Calculated properties

Compound	Space group	Case	Theory	Remark	Result
bare α-Al2O3(0001) slab	-	band of the antisymmetric Si-C stretch of CH3 bonded to Si (mixed with the rock of CH3 bonded to Si; one mode per cell) at the reacting site after the step SiMe3Cl → SiMe3* + Cl*, cell area 1.4 nm²	rev-vdW-DF2	other bonds also changed, which the equation doesn't show; the product may have lower forms	average interatomic distance in the bonds that stretch 1.864 Å
wurtzite ZnO	-	Pd_Zn center, charge state +1, 3 unpaired electrons, free-carrier scattering neglected, defect concentration 1 × 10²⁰ cm⁻³	PBEsol (partly with r²SCAN force constants) + T-matrix and Boltzmann transport	the same calculation in r2SCAN missed its lab check on dopants that give free carriers; the defect's scattering is probably a little low; leaves out scattering by the defect's spin or reorientation	average phonon-defect scattering rate at 1.5 THz 18 ns⁻¹; average phonon-defect scattering rate at 2 THz 130 ns⁻¹; average phonon-defect scattering rate at 3 THz 40 ns⁻¹; average phonon-defect scattering rate at 4 THz 39 ns⁻¹
cubic Cu	Fm-3m	randomly distributed substitutional Cl on Cu sites, 12.0 defects per 100 lattice sites	PBEsol	the lattice partly rebuilt itself on relaxing; a cell changed shape, which a film might not allow	g(EF), electronic density of states per atom at the Fermi level 0.27 states/(eV atom)
amorphous HfO2 surface with OH at an areal density of 6.7 nm⁻²	-	surface O atom (bonded to 2 H and Hf; donating an H bond to O; 1.1 Å below the adsorbate-free surface's top heavy atom) beside intact adsorbed NbCl5, adsorbed at an areal density of 0.84/nm²	r²SCAN on r²SCAN+rVV10 geometries	one small patch, and a learned potential made the glass; a bond of the surface opens	ground-state QTAIM charge of O -1.32 e; q_Bader(O) with the core hole (hole charge included) -0.82 e
clean tungsten (110) surface	-	ordered monolayer of the alcohol C10H5F17O (R-OH → RO* + ½ H2, R = 1H,1H,2H,2H-perfluorodecyl), 3.54 molecules per square nanometre, with 1 in the computational cell	optB88-vdW on rev-vdW-DF2 geometries	this kind of calculation missed its lab check; such changes were mostly too negative; noisy by about 0.05 eV	ΔΦ -0.01 eV
one fluorine atom introduced into the amorphous Ta50C25N25 structure	-	ZPE-uncorrected, 2.03, 2.11 and 2.18 Å from nearby tantalum atoms, at the highest TS of one cell's lowest-barrier percolating path	RPBE on rescaled r²SCAN geometries	not checked against measurements; for H in metallic glasses such barriers are mostly above the measured ones; a learned potential made the glass	permeability activation energy EΦ per atom referenced to F2(g) -0.34 eV; diffusion barrier 2.64 eV
amorphous ternary oxide containing gallium and zinc in a mole ratio of 1 to 2	-	O atom (of a hydroxyl; neighbours Zn at 1.94 Å (which has 4 O), Zn at 2.11 Å (4 O); H at 0.974 Å; 0.97 Å from the defect) at interstitial H (charge -1; as a hydroxyl; nearest metals Zn at 2.4 Å, Ga at 2.6 Å, Zn at 2.6 Å, Ga at 2.6 Å and Zn at 3.0 Å)	HSE06 ΔSCF on r²SCAN geometries	a learned potential made the glass; metals trap two of the electrons, and in HSE06 such forms are almost never as stable as charge +1; without the cell's charged background, about 0.2 eV higher per unit of positive charge	O 1s BE shift vs. mean O BE of the defect-free film 0.02 eV
Ir(111)-(2×2) with 0.25 ML of O in fcc sites	-	Br atom (bonded to Ir of the surface) of adsorbed atomic Br, adsorbed at an areal density of 0.98/nm²	RPBE ΔSCF on r²SCAN+rVV10 geometries	-	Br 3d5/2 binding energy (referenced to the Fermi level, calibrated to one measured line) 67.52 eV
a shorted capacitor of polar (Pca21) Hf0.5Zr0.5O2 (001) between N-ended TiN(111) electrodes	-	8 cation planes thick, ordered alloy, rock-salt TiN strained to fit the film, abrupt single-domain model, polarization counted from cubic fluorite, with 1/2 O added for each outermost cation at its top interface, polarized toward the top interface, at the interface that the polarization points toward	r²SCAN+rVV10	not checked against measurements; an electrode reconstructed	areal density of Zr(film)–Ti(electrode) contacts 5.0 per nm²; length of the shortest contact between zirconium in the film and titanium in the electrode 3.49 Å; mean contact distance between the film's zirconium and the electrode's titanium atoms 3.57 Å
IrO2	P42/mnm	C trapped at a vacancy of Ir, C next to 3 O	r2SCAN	-	nearest C–O separation 1.31 Å; C–vacancy distance (vacancy on the nearest ideal Ir site) 1.07 Å
conversion of adsorbed Al(CH3)2Cl and adsorbed RuCl2(CO)3 into adsorbed Al(CH3)2Cl2 and adsorbed RuCl(CO)3 on Al/Ru-terminated RuAl(110)	-	-	harmonic transition-state theory on RPBE//rev-vdW-DF2	a bond is so stretched that an adsorbate may be little more than its pieces; only an estimate, as no saddle converged; further bonds break past the saddle	log10 of the backward rate constant in site⁻¹ s⁻¹ at 300 °C and unit coverages 9.8
Si dangling bond (backed by three C) with added Cl near the interface of nitrided SiO2 on the polar faces of 4H-SiC	-	Si-face 4H-SiC(0001)/nitrided SiO2 interface 1, 0.7 Å on the 4H-SiC side	r2SCAN	one site in one model; the site was built around H, so may be tight; a lower structure may be missing; not checked against measurements	binding energy of Cl relative to a free Cl atom (positive if bound), charge state 0 before and after binding 4.33 eV; energy gained on binding a free Cl atom with the Fermi level at the top of the 4H-SiC valence band 3.27 eV; Cl binding energy relative to the gas-phase atom (positive when bound, EF midway between the VBM and CBM of 4H-SiC) 4.33 eV; BE w.r.t. free Cl atom (positive = bound, EF at 4H-SiC CB edge) 4.17 eV
uncovered In0.5Ga0.5As (110) crystal face	-	etch step *InCl + HCl(g) → *InCl-Cl + H (on 1 As) (HCl splitting its H-Cl bond; once the site has reacted with 1 HCl), 1.46 nm² surface cell	r²SCAN+rVV10	its k-points omit Γ, so the gap may be too wide; the alloy is an ordered stand-in	highest occupied level of the slab relative to the vacuum level before reaction -5.68 eV; vacuum-aligned LUMO level of the starting slab -4.03 eV
a single Ge adatom on bare InP(110)	-	-	r²SCAN+rVV10	-	nearest-neighbor P distance at the lowest-energy site 2.48 Å; adatom height at the lowest-energy site, relative to the outermost atom of the clean surface 0.69 Å; Bader charge q in the most favorable site 0.16 e; absolute value of the Hirshfeld-projected spin moment on the adatom, most stable site 0.00 μB
cubic BN	F-43m	Cr_B center, charge -2, spin 5/2, about Td symmetry, nucleus: Cr with 4 N at 1.88 Å, part of the defect and with the most spin	PBEsol on HSE06 geometries	transition-metal guests' couplings missed their lab check; the orbital term is left out, and may be large	A_iso(⁵³Cr) 11.9 MHz; anisotropic hyperfine constant b of ⁵³Cr (A∥ = a + 2b) 0.00 MHz
α-cristobalite SiO2(101) at a single-silanol coverage of 4.9 groups/nm²	-	etch step (*O)2(*S)SiF + H(g) → (*O)2SiHF + *S• (H• breaking the Si-S back bond, from the Si side; S in place of one of the site's O neighbours), 1.63 nm² surface cell	r²SCAN+rVV10	-	zero-point energy correction to the barrier relative to the adsorbed reactant 0.15 eV; zero-point vibrational energy (ZPVE) contribution to the transition state energy relative to isolated reactants 0.17 eV; ΔE_ZPE of adsorption into the pre-reaction state 0.02 eV; ΔZPE_rxn (separated reactants → product) 0.19 eV